crystal	space group	system	functional	formation energy [eV]
WAl5	P6322	neutral Al vacancy (site 2 of 3), 36-atom cell, Al-rich	PET-OMAD-S (machine-learned potential)	1.59